1. rutile titania [P4_2/mnm, no. 136], Pt on the Ti site (Pt_Ti), charge +1, spin 1/2, about C1 symmetry, nucleus: O with 3 Ti at 1.93 to 1.99 Å, 2.76 Å from the atom with the most spin, mean of 2 alike: HSE06 principal ¹⁷O hyperfine value (smallest in size) 0.01 MHz, principal ¹⁷O hyperfine value (middle in size) -0.28 MHz, principal ¹⁷O hyperfine value (largest in size) -9.62 MHz, core-polarization part of the isotropic ¹⁷O hyperfine coupling 2.57 MHz
2. α-aluminum oxide, Ga-C pair (Ga_Al–C_O), charge +1, spin 1/2, about C1 symmetry, nucleus: O with 4 Al at 1.83 to 1.99 Å, 2.74 Å from the atom with the most spin: HSE06 (remark: this charge is never the stable one) principal ¹⁷O hyperfine value (smallest in size) -5.19 MHz, principal ¹⁷O hyperfine value (middle in size) -5.24 MHz, principal ¹⁷O hyperfine value (largest in size) -17.1 MHz, core-polarization part of the isotropic ¹⁷O hyperfine coupling 2.93 MHz
3. monoclinic HfO2 [P21/c], Sc on Hf's site next to Ta on Hf's site, charge +1, spin 1/2, about C1 symmetry, nucleus: O with 3 Hf at 2.04 to 2.18 Å, 2.72 Å from the atom with the most spin: HSE06 principal ¹⁷O hyperfine value (smallest in size) -0.66 MHz, principal ¹⁷O hyperfine value (middle in size) -1.10 MHz, principal ¹⁷O hyperfine value (largest in size) -28.4 MHz, core-polarization part of the isotropic ¹⁷O hyperfine coupling 7.67 MHz
4. cubic magnesia [Fm-3m, no. 225], Na-B pair (Na_Mg–B_Mg), charge +1, spin 1/2, about C1 symmetry, nucleus: O with 6 Mg at 2.10 to 2.17 Å, 2.68 Å from the atom with the most spin: HSE06 principal ¹⁷O hyperfine value (smallest in size) 4.22 MHz, principal ¹⁷O hyperfine value (middle in size) 4.28 MHz, principal ¹⁷O hyperfine value (largest in size) -62.7 MHz, core-polarization part of the isotropic ¹⁷O hyperfine coupling 18.8 MHz
5. ordered Hf0.5Zr0.5O2 [Pc, no. 7], Ti-F pair (Ti_Hf–F_O), polar orthorhombic phase, Hf and Zr in alternate (001) planes, charge 0, spin 1/2, on the O site with 2 Hf and 1 Zr at a mean 2.11 Å, about C1 symmetry, nucleus: O with 1 Ti at 2.10 Å, 1 Hf at 2.11 Å and 2 Zr at 2.14 to 2.24 Å, 2.1 Å from the atom with the most spin: HSE06 principal ¹⁷O hyperfine value (smallest in size) 4.25 MHz, principal ¹⁷O hyperfine value (middle in size) -4.43 MHz, principal ¹⁷O hyperfine value (largest in size) 5.16 MHz, core-polarization part of the isotropic ¹⁷O hyperfine coupling 1.06 MHz
6. α-quartz SiO2 [P3221], Hf on Si's site next to P on Si's site, charge 0, spin 1/2, about C1 symmetry, nucleus: O with 1 P at 1.60 Å and 1 Si at 1.64 Å, 1.6 Å from the atom with the most spin: HSE06 (remark: this charge is never the stable one) principal ¹⁷O hyperfine value (smallest in size) -37.5 MHz, principal ¹⁷O hyperfine value (middle in size) -37.7 MHz, principal ¹⁷O hyperfine value (largest in size) -54.5 MHz, core-polarization part of the isotropic ¹⁷O hyperfine coupling 3.45 MHz
7. hexagonal La2O3 [P-3m1], F on O's site next to Ge on La's site, charge -1, spin 1/2, on the O site with 4 La at a mean 2.39 Å, about C1 symmetry, nucleus: O with 1 Ge at 1.93 Å and 3 La at 2.37 to 2.56 Å, 1.93 Å from the atom with the most spin: HSE06 (remark: this charge is never the stable one) principal ¹⁷O hyperfine value (smallest in size) 1.68 MHz, principal ¹⁷O hyperfine value (middle in size) 2.35 MHz, principal ¹⁷O hyperfine value (largest in size) -28.9 MHz, core-polarization part of the isotropic ¹⁷O hyperfine coupling 8.18 MHz
8. zincite (zinc(II) oxide), Ir on the Zn site (Ir_Zn), charge 0, spin 3/2, about C3v symmetry, nucleus: O with 4 Zn at 1.96 to 1.98 Å, 5.02 Å from the atom with the most spin, mean of 6 alike: HSE06 principal ¹⁷O hyperfine value (smallest in size) -0.86 MHz, principal ¹⁷O hyperfine value (middle in size) -0.88 MHz, principal ¹⁷O hyperfine value (largest in size) -1.42 MHz, core-polarization part of the isotropic ¹⁷O hyperfine coupling 0.07 MHz
9. monoclinic ZrO2 [P21/c], Cl on O's site next to Ga on Zr's site, charge +1, spin 1/2, on the O site with 3 Zr at a mean 2.09 Å, about C1 symmetry, nucleus: O with 1 Ga at 1.89 Å and 2 Zr at 2.10 to 2.13 Å, 2.72 Å from the atom with the most spin: HSE06 (remark: this charge is never the stable one) principal ¹⁷O hyperfine value (smallest in size) 0.40 MHz, principal ¹⁷O hyperfine value (middle in size) 0.56 MHz, principal ¹⁷O hyperfine value (largest in size) -12.1 MHz, core-polarization part of the isotropic ¹⁷O hyperfine coupling 3.29 MHz
10. HfSiO4 [I41/amd], Si on Hf's site next to a vacancy of Hf, charge -1, spin 1/2, about C1 symmetry, nucleus: O with 1 Si at 1.63 Å and 2 Hf at 2.11 to 2.32 Å, 2.78 Å from the atom with the most spin: HSE06 principal ¹⁷O hyperfine value (smallest in size) -0.28 MHz, principal ¹⁷O hyperfine value (middle in size) -0.41 MHz, principal ¹⁷O hyperfine value (largest in size) -14.9 MHz, core-polarization part of the isotropic ¹⁷O hyperfine coupling 3.77 MHz
11. cubic carbon [Fd-3m, no. 227], O-Mg pair (O_C–Mg_C), charge -1, spin 1/2, about Cs symmetry, nucleus: O with 2 C at 1.42 Å and 1 Mg at 1.75 Å, part of the defect, 2.06 Å from the atom with the most spin: HSE06 principal ¹⁷O hyperfine value (smallest in size) -180 MHz, principal ¹⁷O hyperfine value (middle in size) -180 MHz, principal ¹⁷O hyperfine value (largest in size) -219 MHz, core-polarization part of the isotropic ¹⁷O hyperfine coupling 7.10 MHz
12. bixbyite indium(III) oxide [Ia-3, no. 206], Ir on the In site (Ir_In), charge +1, spin 1/2, on the In site with 6 O at a mean 2.18 Å, about Ci symmetry, nucleus: O with 4 In at 2.11 to 2.24 Å, 4.07 Å from the atom with the most spin, mean of 2 alike: HSE06 principal ¹⁷O hyperfine value (smallest in size) -2.58 MHz, principal ¹⁷O hyperfine value (middle in size) -2.74 MHz, principal ¹⁷O hyperfine value (largest in size) -8.22 MHz, core-polarization part of the isotropic ¹⁷O hyperfine coupling 1.47 MHz
13. rutile germania, Au on the Ge site (Au_Ge), charge -1, spin 1, about D2h symmetry, nucleus: O with 3 Ge at 1.85 to 1.90 Å, 4.39 Å from the atom with the most spin, mean of 2 alike: HSE06 principal ¹⁷O hyperfine value (smallest in size) -8.67 MHz, principal ¹⁷O hyperfine value (middle in size) -8.70 MHz, principal ¹⁷O hyperfine value (largest in size) -11.9 MHz, core-polarization part of the isotropic ¹⁷O hyperfine coupling 0.58 MHz
14. beta-gallium(III) oxide [C2/m, no. 12], Fe-Ca pair (Fe_Ga–Ca_Ga), charge +1, spin 3/2, on the Ga site with 6 O at a mean 2.00 Å and the Ga site with 6 O at a mean 2.00 Å, about C1 symmetry, nucleus: O with 1 Fe at 1.74 Å, 1 Ga at 1.92 Å and 1 Ca at 2.28 Å, 1.74 Å from the atom with the most spin: HSE06 (remark: the ground state is unsure) principal ¹⁷O hyperfine value (smallest in size) 8.65 MHz, principal ¹⁷O hyperfine value (middle in size) -17.0 MHz, principal ¹⁷O hyperfine value (largest in size) -26.9 MHz, core-polarization part of the isotropic ¹⁷O hyperfine coupling 9.43 MHz
15. zinc-blende gallium(III) arsenide [F-43m, no. 216], Si-O pair (Si_As–O_As), charge -1, spin 1/2, about C1 symmetry, nucleus: O with 3 Ga at 1.98 to 2.04 Å, part of the defect, 3.05 Å from the atom with the most spin: HSE06 (remark: this charge is never the stable one) principal ¹⁷O hyperfine value (smallest in size) -115 MHz, principal ¹⁷O hyperfine value (middle in size) -115 MHz, principal ¹⁷O hyperfine value (largest in size) -134 MHz, core-polarization part of the isotropic ¹⁷O hyperfine coupling 2.44 MHz
16. cubic yttria [Ia-3, no. 206], Cu on the Y site (Cu_Y), charge -1, spin 1/2, on the Y site with 6 O at a mean 2.28 Å, about C1 symmetry, nucleus: O with 1 Cu at 2.07 Å and 3 Y at 2.28 to 2.37 Å, 2.07 Å from the atom with the most spin, mean of 2 alike: HSE06 principal ¹⁷O hyperfine value (smallest in size) -21.5 MHz, principal ¹⁷O hyperfine value (middle in size) -21.5 MHz, principal ¹⁷O hyperfine value (largest in size) -55.6 MHz, core-polarization part of the isotropic ¹⁷O hyperfine coupling 8.74 MHz